First-principles data

At the LDA level, Cd2AlGa3Se8 (No. 5) (remark: doubtful: it includes the strain energy of another functional's geometry) shows a mixing energy relative to CdGa2Se4 and CdAl2Se4 in the I-4 structure of 0.826 meV per atom.